DFT results

a single C adatom on Co(0001) by RPBE → nearest Co neighbor distance in the transition-state geometry of the most favorable hop 1.74 Å, transition-state height above the clean surface's topmost atom, for the lowest-barrier hop 0.96 Å, net atomic charge from Bader analysis at the saddle of the easiest hop -0.72 e, magnitude of the adatom's Hirshfeld magnetic moment (spin only) at the easiest hop's transition state 0.11 μB